Calculated properties

compound  case  method  remark  ionization rate constant Kiz for Maxwellian electrons at Te = 2 eV [m³/s]  ionization rate constant Kiz for Maxwellian electrons at Te = 3 eV [m³/s]  ionization rate constant Kiz for Maxwellian electrons at Te = 5 eV [m³/s]  ionization rate constant Kiz for Maxwellian electrons at Te = 10 eV [m³/s]
gaseous MoFCl5  name: pentachlorofluoromolybdenum  binary-encounter-Bethe (BEB) theory on G0W0 levels//ωB97X-D3(BJ)  not checked against measurements  3.8e-16  3.8e-15  2.8e-14  1.5e-13
gaseous YCl3(AsH3)  name: (arsine)trichloroyttrium  binary-encounter-Bethe (BEB) theory on G0W0 levels//ωB97X-D3(BJ)  not checked against measurements  4.7e-16  4.3e-15  3e-14  1.5e-13
gaseous SiF3(acac)  name: (acetylacetonato)trifluorosilane  binary-encounter-Bethe (BEB) theory on G0W0 levels//ωB97X-D3(BJ)  not checked against measurements  1.7e-16  1.9e-15  1.6e-14  1e-13
gaseous Mo(Me-amd)2  name: bis(N,N'-dimethylacetamidinato)molybdenum  binary-encounter-Bethe (BEB) theory on G0W0 levels//ωB97X-D3(BJ)  not checked against measurements  3.4e-15  1.7e-14  7.7e-14  3.2e-13
gaseous SiH2(NHtBu)  name: (tert-butylamido)dihydridosilicon  binary-encounter-Bethe (BEB) theory on G0W0 levels//ωB97X-D3(BJ)  not checked against measurements  7e-16  4.6e-15  2.7e-14  1.3e-13
gaseous AuI2  name: gold diiodide  binary-encounter-Bethe (BEB) theory on G0W0 levels//ωB97X-D3(BJ)  not checked against measurements  8.7e-16  6.2e-15  3.5e-14  1.5e-13
gaseous CrCp(CO)(NO)  name: carbonyl(cyclopentadienyl)(nitrosyl)chromium  binary-encounter-Bethe (BEB) theory on Hartree-Fock orbitals with an ωB97M-V threshold  not checked against measurements; its ionization threshold is unsure; spin-contaminated  6.8e-16  4.3e-15  2.4e-14  1.2e-13
gaseous V(vinyl)4  name: tetravinylvanadium  binary-encounter-Bethe (BEB) theory on G0W0 levels//ωB97X-D3(BJ)  not checked against measurements  9.7e-16  7.1e-15  4.1e-14  2e-13
gaseous PO(OMe)  name: methoxooxophosphorus  binary-encounter-Bethe (BEB) theory on G0W0 levels//ωB97X-D3(BJ)  not checked against measurements  1.1e-16  1.2e-15  9e-15  5.4e-14
gaseous La(NH2)3  name: triamidolanthanum  binary-encounter-Bethe (BEB) theory on G0W0 levels//ωB97X-D3(BJ)  not checked against measurements  9.7e-16  6e-15  3e-14  1.3e-13
gaseous ReCl2  name: rhenium dichloride  binary-encounter-Bethe (BEB) theory on G0W0 levels//ωB97X-D3(BJ)  not checked against measurements  3.7e-16  3.1e-15  2e-14  9.9e-14
gaseous Ta(iPr)Cl4  name: tetrachloro(isopropyl)tantalum  binary-encounter-Bethe (BEB) theory on G0W0 levels//ωB97X-D3(BJ)  not checked against measurements  5e-16  4.8e-15  3.5e-14  1.9e-13
gaseous SnH2F2  name: difluorodihydridotin  binary-encounter-Bethe (BEB) theory on G0W0 levels//ωB97X-D3(BJ)  not checked against measurements  3.7e-17  5.2e-16  5e-15  3.4e-14
gaseous TeCl(NHMe)  name: chloro(methylamido)tellurium  binary-encounter-Bethe (BEB) theory on G0W0 levels//ωB97X-D3(BJ)  not checked against measurements  7.5e-16  4.9e-15  2.6e-14  1.2e-13
gaseous Mg(SH)2  name: bis(sulfanyl)magnesium  binary-encounter-Bethe (BEB) theory on G0W0 levels//ωB97X-D3(BJ)  not checked against measurements  5.8e-16  4.2e-15  2.4e-14  1e-13
gaseous Fe(chd)(CO)3  name: tricarbonyl(1,3-cyclohexadiene)iron  binary-encounter-Bethe (BEB) theory on G0W0 levels//ωB97X-D3(BJ)  not checked against measurements  8.4e-16  5.7e-15  3.5e-14  1.8e-13
gaseous HfCl4(SMe2)  name: tetrachloro(dimethyl sulfide)hafnium  binary-encounter-Bethe (BEB) theory on G0W0 levels//ωB97X-D3(BJ)  not checked against measurements  5.4e-16  5.2e-15  3.7e-14  2e-13
gaseous VF  name: vanadium monofluoride  binary-encounter-Bethe (BEB) theory on G0W0 levels//ωB97X-D3(BJ)  not checked against measurements  5.4e-16  2.8e-15  1.2e-14  4.8e-14
gaseous HfCl2(OiPr)  name: dichloro(isopropoxo)hafnium  binary-encounter-Bethe (BEB) theory on G0W0 levels//ωB97X-D3(BJ)  not checked against measurements  7.4e-16  5.1e-15  3.1e-14  1.6e-13
gaseous GaH(NH3)  name: amminehydridogallium  binary-encounter-Bethe (BEB) theory on G0W0 levels//ωB97X-D3(BJ)  not checked against measurements  1.1e-15  5e-15  2.1e-14  7.5e-14
gaseous TaHCl2  name: dichlorohydridotantalum  binary-encounter-Bethe (BEB) theory on G0W0 levels//ωB97X-D3(BJ)  not checked against measurements  5.3e-16  3.6e-15  2.1e-14  9.9e-14
gaseous YCl3(NHMe2)  name: trichloro(dimethylamine)yttrium  binary-encounter-Bethe (BEB) theory on G0W0 levels//ωB97X-D3(BJ)  not checked against measurements  5e-16  4.6e-15  3.2e-14  1.6e-13
gaseous ZrCl3(OSiMe3)  name: trichloro(trimethylsiloxo)zirconium  binary-encounter-Bethe (BEB) theory on G0W0 levels//ωB97X-D3(BJ)  not checked against measurements  4.4e-16  4.6e-15  3.5e-14  1.9e-13
gaseous Hf(GeH3)(NMe2)3  name: tris(dimethylamido)(germyl)hafnium  binary-encounter-Bethe (BEB) theory on Hartree-Fock orbitals with an ωB97M-V threshold  not checked against measurements  1.6e-15  9.7e-15  5.3e-14  2.4e-13
gaseous OsO3  name: osmium trioxide  binary-encounter-Bethe (BEB) theory on G0W0 levels//ωB97X-D3(BJ)  not checked against measurements  8.5e-17  9.5e-16  7.9e-15  4.9e-14
gaseous Mg(O2CH)2  name: bis(formato)magnesium  binary-encounter-Bethe (BEB) theory on G0W0 levels//ωB97X-D3(BJ)  not checked against measurements  1.2e-16  1.3e-15  1.1e-14  6.6e-14
gaseous W(CO)(NO)  name: carbonyl(nitrosyl)tungsten  binary-encounter-Bethe (BEB) theory on G0W0 levels//ωB97X-D3(BJ)  not checked against measurements  1.2e-15  6.4e-15  2.9e-14  1.1e-13
gaseous GeBrI  name: bromoiodogermylene  binary-encounter-Bethe (BEB) theory on G0W0 levels//ωB97X-D3(BJ)  not checked against measurements  7.4e-16  5.3e-15  3e-14  1.3e-13
gaseous GeMeCl  name: chloro(methyl)germanium  binary-encounter-Bethe (BEB) theory on G0W0 levels//ωB97X-D3(BJ)  not checked against measurements  3.8e-16  2.9e-15  1.8e-14  8.4e-14